DFT results

isolated slab with 12 metal-atom layers built from bulk ferroelectric Pca21 Hf0.5Zr0.5O2 in the (011) orientation, polar axis c, Hf and Zr in alternate planes, with 1 × (F⁻ added on the positive face and O replaced by F on the negative face) per 37 Å² cell | r2SCAN+rVV10 (remark: not checked against measurements) | separation of cation layers 7 and 8 (layer 1 at the face with positive polarization charge) 1.770 angstrom | separation of cation layers 8 and 9 (layer 1 at the face with positive polarization charge) 1.809 angstrom | separation of cation layers 9 and 10 (layer 1 at the face with positive polarization charge) 1.755 angstrom | separation of cation layers 10 and 11 (layer 1 at the face with positive polarization charge) 1.869 angstrom | separation of cation layers 11 and 12 (layer 1 at the face with positive polarization charge) 1.611 angstrom
10-cation-layer free-standing (11-20) slab of hexagonal wurtzite ZnO (P63mc), with 2 H2O taken up on each face per 29 Å² cell | r2SCAN+rVV10 (remark: not checked against measurements; sensitive to the arrangement of H) | cation layer 7–8 spacing (numbering from the higher-E_vac side) 1.626 angstrom | cation layer 8–9 spacing (numbering from the higher-E_vac side) 1.593 angstrom | cation layer 9–10 spacing (numbering from the higher-E_vac side) 1.678 angstrom